With PBEsol on HSE06 geometries, we obtain for a F–Hf defect pair (F_{O}–Hf_{La}) in A-La₂O₃ (charge -1, spin 1/2, on the O site with 6 La at a mean 2.73 Å, about C1 symmetry, nucleus: La with 7 O at 2.30 to 2.90 Å, 3.7 Å from the atom with the most spin) (remark: the cell is far too small for this state; the isotropic part lacks core polarization) a ¹³⁹La Fermi contact hyperfine coupling of 15.7 MHz and a ¹³⁹La dipolar hyperfine term A_dip (A∥ = A_iso + 2A_dip) of 6.87 MHz.